DFT results

rhombohedral Y₂OSeF₂ (#166)
functional: DFT (PBEsol)
elastic constant C13: 63.81 GPa
elastic constant C33: 195.2 GPa
elastic constant C44: 59.68 GPa
Poisson's ratio (Hill average): 0.289
longitudinal speed of sound in a polycrystal: 5.843 km/s
transverse speed of sound in a polycrystal: 3.185 km/s

Fe4Cu5 (I4/mmm)
functional: DFT (PBEsol)
elastic constant C13: 170.2 GPa
elastic constant C33: 186.1 GPa
elastic constant C44: 107.9 GPa
largest spin moment on one atom: 2.464 μB
Poisson's ratio (Hill average): 0.375
longitudinal speed of sound in a polycrystal: 5.202 km/s

trigonal Mg₂CdP₂ (#156)
functional: DFT (PBEsol)
elastic constant C13: 35.55 GPa
elastic constant C33: 108.6 GPa
elastic constant C44: 28.44 GPa
Poisson's ratio (Hill average): 0.313
longitudinal speed of sound in a polycrystal: 5.235 km/s
transverse speed of sound in a polycrystal: 2.731 km/s

tetragonal Cs₂TeCl₄I₂ (#87)
functional: DFT (PBEsol)
elastic constant C13: 8.78 GPa
elastic constant C33: 11.62 GPa
elastic constant C44: 5.82 GPa
Poisson's ratio (Hill average): 0.299
longitudinal speed of sound in a polycrystal: 2.066 km/s
transverse speed of sound in a polycrystal: 1.106 km/s

hexagonal MnCo₅ (#189)
functional: DFT (PBEsol)
remark: doubtful
elastic constant C13: 100.7 GPa
elastic constant C33: 471.9 GPa
elastic constant C44: 118.4 GPa
largest spin moment on one atom: 1.961 μB
Poisson's ratio (Hill average): 0.241
longitudinal speed of sound in a polycrystal: 6.515 km/s

SrHfP2O8 (P-3)
functional: HSE06 hybrid DFT
elastic constant C13: 30.41 GPa
elastic constant C33: 83.99 GPa
elastic constant C44: 45.04 GPa
Poisson's ratio (Hill average): 0.250
longitudinal speed of sound in a polycrystal: 5.195 km/s
transverse speed of sound in a polycrystal: 3.000 km/s

hexagonal KLaSe₂ (#194)
functional: BEEF-vdW
elastic constant C13: 17.26 GPa
elastic constant C33: 50.04 GPa
elastic constant C44: 15.63 GPa
Poisson's ratio (Hill average): 0.258
longitudinal speed of sound in a polycrystal: 3.662 km/s
transverse speed of sound in a polycrystal: 2.091 km/s

tetragonal Sc₂PSe (#123)
functional: DFT (PBEsol)
elastic constant C13: 28.37 GPa
elastic constant C33: 246.0 GPa
elastic constant C44: 46.83 GPa
Drude plasma energy (mean over directions): 4.912 eV
Drude plasma energy (in the basal plane): 4.882 eV
Drude plasma energy (along c): 4.972 eV

tetragonal SrZrAg₂ (#123)
functional: DFT (PBEsol)
elastic constant C13: 48.60 GPa
elastic constant C33: 108.5 GPa
elastic constant C44: 28.61 GPa
Drude plasma energy (mean over directions): 3.673 eV
Drude plasma energy (in the basal plane): 4.184 eV
Drude plasma energy (along c): 2.337 eV

trigonal InAuNiSn (#156)
functional: DFT (PBEsol)
elastic constant C13: 82.68 GPa
elastic constant C33: 195.0 GPa
elastic constant C44: 52.34 GPa
Drude plasma energy (mean over directions): 6.947 eV
Drude plasma energy (in the basal plane): 7.715 eV
Drude plasma energy (along c): 5.073 eV

trigonal SrGe₂Te₃ (#164)
functional: DFT (PBEsol)
elastic constant C13: 35.54 GPa
elastic constant C33: 81.43 GPa
elastic constant C44: 48.06 GPa
Poisson's ratio (Hill average): 0.225
longitudinal speed of sound in a polycrystal: 3.931 km/s
transverse speed of sound in a polycrystal: 2.342 km/s

tetragonal Rh₂ZnSi (#123)
functional: HSE06 hybrid DFT
elastic constant C13: 169.8 GPa
elastic constant C33: 210.6 GPa
elastic constant C44: 87.84 GPa
Poisson's ratio (Hill average): 0.330
longitudinal speed of sound in a polycrystal: 5.652 km/s
transverse speed of sound in a polycrystal: 2.845 km/s

tetragonal Cu₂CdI₄ (#111)
functional: GFN1-xTB (tight binding)
elastic constant C13: 17.17 GPa
elastic constant C33: 33.30 GPa
elastic constant C44: 13.42 GPa
Poisson's ratio (Hill average): 0.294
longitudinal speed of sound in a polycrystal: 2.647 km/s
transverse speed of sound in a polycrystal: 1.429 km/s

TaNi2Cu (I-4m2)
functional: DFT (PBEsol)
elastic constant C13: 182.5 GPa
elastic constant C33: 303.5 GPa
elastic constant C44: 112.5 GPa
Drude plasma energy (mean over directions): 3.840 eV
Drude plasma energy (in the basal plane): 4.508 eV
resistivity times mean free path, ρλ (mean over directions): 9.868 10⁻¹⁶ Ω m²

BaGaAlS4 (P4/nbm)
functional: DFT (PBEsol)
elastic constant C13: 17.27 GPa
elastic constant C33: 98.66 GPa
elastic constant C44: 16.69 GPa
Poisson's ratio (Hill average): 0.270
longitudinal speed of sound in a polycrystal: 4.178 km/s
transverse speed of sound in a polycrystal: 2.347 km/s

rhombohedral CoAlF₆ (#148)
functional: DFT (PBEsol)
elastic constant C13: 26.99 GPa
elastic constant C33: 129.8 GPa
elastic constant C44: 61.27 GPa
largest spin moment on one atom: 3.105 μB
Poisson's ratio (Hill average): 0.028
longitudinal speed of sound in a polycrystal: 5.107 km/s

trigonal Sr₂CaTe₃ (#164)
functional: r2SCAN meta-GGA
elastic constant C13: 24.83 GPa
elastic constant C33: 60.31 GPa
elastic constant C44: 29.92 GPa
Poisson's ratio (Hill average): 0.235
longitudinal speed of sound in a polycrystal: 3.841 km/s
transverse speed of sound in a polycrystal: 2.260 km/s

HfRh2Ga (I4/mmm)
functional: HSE06 hybrid DFT
elastic constant C13: 166.9 GPa
elastic constant C33: 295.1 GPa
elastic constant C44: 99.88 GPa
Poisson's ratio (Hill average): 0.314
longitudinal speed of sound in a polycrystal: 5.120 km/s
transverse speed of sound in a polycrystal: 2.664 km/s

Cd4SbAsBr2 (I-4)
functional: DFT (PBEsol)
elastic constant C13: 28.19 GPa
elastic constant C33: 47.10 GPa
elastic constant C44: 12.01 GPa
Poisson's ratio (Hill average): 0.380

rhombohedral YCd₂BiO₆ (#146)
functional: DFT (PBEsol)
elastic constant C13: 99.86 GPa
elastic constant C33: 168.0 GPa
elastic constant C44: 59.16 GPa
Poisson's ratio (Hill average): 0.327
longitudinal speed of sound in a polycrystal: 5.360 km/s
transverse speed of sound in a polycrystal: 2.719 km/s

Y3Fe2Cd (P4/mmm)
functional: DFT (PBEsol)
elastic constant C13: 52.07 GPa
elastic constant C33: 92.26 GPa
elastic constant C44: 27.22 GPa
largest spin moment on one atom: 1.775 μB
Poisson's ratio (Hill average): 0.324
longitudinal speed of sound in a polycrystal: 3.899 km/s

AuIrO2 (P63/mmc)
functional: N12
elastic constant C13: 155.3 GPa
elastic constant C33: 299.4 GPa
elastic constant C44: 30.42 GPa
Poisson's ratio (Hill average): 0.381
longitudinal speed of sound in a polycrystal: 4.326 km/s
transverse speed of sound in a polycrystal: 1.899 km/s

CsRbH2 (R3m)
functional: DFT (PBEsol)
elastic constant C13: 4.31 GPa
elastic constant C33: 29.12 GPa
elastic constant C44: 7.05 GPa
Poisson's ratio (Hill average): 0.233
longitudinal speed of sound in a polycrystal: 2.550 km/s
transverse speed of sound in a polycrystal: 1.505 km/s

trigonal GaSnIO₆ (#149)
functional: DFT (PBEsol)
elastic constant C13: 58.95 GPa
elastic constant C33: 104.8 GPa
elastic constant C44: 38.55 GPa
Poisson's ratio (Hill average): 0.313
longitudinal speed of sound in a polycrystal: 5.253 km/s
transverse speed of sound in a polycrystal: 2.741 km/s

tetragonal BeMgSn₂As₄ (#82)
functional: DFT (PBEsol)
elastic constant C13: 44.89 GPa
elastic constant C33: 91.64 GPa
elastic constant C44: 38.19 GPa
Poisson's ratio (Hill average): 0.285
longitudinal speed of sound in a polycrystal: 4.497 km/s
transverse speed of sound in a polycrystal: 2.466 km/s

HgBe4S5 (I-4m2)
functional: HSE06 hybrid DFT
elastic constant C13: 65.25 GPa
elastic constant C33: 153.0 GPa
elastic constant C44: 60.97 GPa
Poisson's ratio (Hill average): 0.257
longitudinal speed of sound in a polycrystal: 6.247 km/s
transverse speed of sound in a polycrystal: 3.573 km/s

Ba2TeI2 (R-3m)
functional: optB88-vdW
elastic constant C13: 10.54 GPa
elastic constant C33: 17.77 GPa
elastic constant C44: 7.23 GPa
Poisson's ratio (Hill average): 0.292

TiSi3C4 (P-4m2)
functional: GFN1-xTB (tight binding)
elastic constant C13: 133.3 GPa
elastic constant C33: 259.1 GPa
elastic constant C44: 83.76 GPa
Poisson's ratio (Hill average): 0.299
longitudinal speed of sound in a polycrystal: 9.513 km/s
transverse speed of sound in a polycrystal: 5.092 km/s

tetragonal MoRuNi₂ (#119)
functional: HSE06 hybrid DFT
elastic constant C13: 232.0 GPa
elastic constant C33: 415.6 GPa
elastic constant C44: 144.4 GPa
Poisson's ratio (Hill average): 0.320
longitudinal speed of sound in a polycrystal: 6.415 km/s
transverse speed of sound in a polycrystal: 3.298 km/s

tetragonal TiIn₃ (#139)
functional: HSE06 hybrid DFT
elastic constant C13: 44.96 GPa
elastic constant C33: 142.5 GPa
elastic constant C44: 42.88 GPa
Poisson's ratio (Hill average): 0.267
longitudinal speed of sound in a polycrystal: 4.320 km/s
transverse speed of sound in a polycrystal: 2.434 km/s

hexagonal CsIrSe₂ (#194)
functional: HSE06 hybrid DFT
elastic constant C13: 33.46 GPa
elastic constant C33: 79.75 GPa
elastic constant C44: 28.56 GPa
Poisson's ratio (Hill average): 0.261
longitudinal speed of sound in a polycrystal: 3.710 km/s
transverse speed of sound in a polycrystal: 2.109 km/s

rhombohedral NaIn₂BiI₆ (#146)
functional: AM05
elastic constant C13: 11.17 GPa
elastic constant C33: 12.73 GPa
elastic constant C44: 3.16 GPa
Poisson's ratio (Hill average): 0.418
longitudinal speed of sound in a polycrystal: 1.879 km/s
transverse speed of sound in a polycrystal: 0.703 km/s